Calculated properties

α-cristobalite SiO2(101) at a coverage of 4.9 NH2 nm⁻², band of the rock of CH3 bonded to Si (mixed with the antisymmetric Si-C stretch of CH3 bonded to Si; the 3rd highest in wavenumber of 3 such; 2 modes per cell) at the reacting site after the step N-H* + SiMe3(NMe2) → N-SiMe3* + HNMe2, 1.6 nm² supercell; r2SCAN+rVV10 (remark: such values missed their lab check in r2SCAN+rVV10; one of several forms of this termination; the product may have lower forms); lowest harmonic normal-mode frequency within the band 663 1/cm; harmonic frequency ω of the band's highest-frequency mode 693 1/cm
pristine Si(100) in the p(2×2) asymmetric-dimer structure, band of the umbrella of CH3 bonded to Si (3 modes per cell) at the reacting site after the step SiMe3(NMe2) → SiMe3* + NMe2*, 1.2 nm² supercell; r2SCAN+rVV10 (remark: the product may have lower forms); lowest harmonic normal-mode frequency within the band 1243 1/cm; harmonic frequency ω of the band's highest-frequency mode 1264 1/cm; harmonic vibrational frequency for an electric field normal to the surface 1252 1/cm; harmonic frequency ω as probed by a surface-parallel IR field 1246 1/cm
(0001) face of 4H-SiC with each surface silicon capped by a single hydrogen atom, band of the Si-H stretch of SiH bonded to three C (5 modes per cell) at the reacting site before the step Si-H* + MoO2Cl2 → Si-MoO2Cl* + HCl, 1.0 nm² supercell; r2SCAN+rVV10; lowest harmonic normal-mode frequency within the band 2174 1/cm; harmonic frequency ω of the band's highest-frequency mode 2189 1/cm
(0001) surface of β-Si3N4 bearing 6.0 NH2 and 6.0 NH per square nanometer, band of the rock of NH2 bonded to Si (mixed with the bend of NH bonded to two Si; 7 modes per cell) at the reacting site before the step N-MoF5* + N2H4 → N-MoF4(NHNH2)* + HF (earlier: MoF6 binds at N-H and loses F as HF; one surface proton had also moved), 1.5 nm² supercell; r2SCAN+rVV10 (remark: such values missed their lab check in r2SCAN+rVV10; less sure, as it couples to atoms that were held); lowest harmonic normal-mode frequency within the band 799 1/cm; harmonic frequency ω of the band's highest-frequency mode 881 1/cm
hydroxylated α-Al2O3(0001) surface with 15.3 bridging OH groups per nm², band of the rock of CH3 bonded to O (6 modes per cell) at the reacting site after the step O-H* + Hf(OMe)4 → O-Hf(OMe)3* + MeOH, 1.4 nm² supercell; r2SCAN+rVV10 (remark: such values missed their lab check in r2SCAN+rVV10; the product may have lower forms); lowest harmonic normal-mode frequency within the band 1171 1/cm; harmonic frequency ω of the band's highest-frequency mode 1183 1/cm
Ge(100)-(2×1), with one H on each dimer atom, band of the symmetric C-H stretch of CH3 bonded to N (6 modes per cell) at the reacting site after the step Ge-H* + Hf(NMe2)4 → Ge-Hf(NMe2)3* + HNMe2, 1.3 nm² cell; r2SCAN+rVV10 (remark: the product may have lower forms); lowest harmonic normal-mode frequency within the band 2914 1/cm; harmonic frequency ω of the band's highest-frequency mode 2949 1/cm; harmonic vibrational frequency for an electric field normal to the surface 2946 1/cm; harmonic frequency ω as probed by a surface-parallel IR field 2939 1/cm
(NH2 + H)/AlN(10-10) at full coverage (one NH2 atop each surface Al, one H atop each surface N), band of the rock of NH2 bonded to Al (6 modes per cell), 0.9 nm² supercell; r2SCAN+rVV10; lowest harmonic normal-mode frequency within the band 731 1/cm; harmonic frequency ω of the band's highest-frequency mode 761 1/cm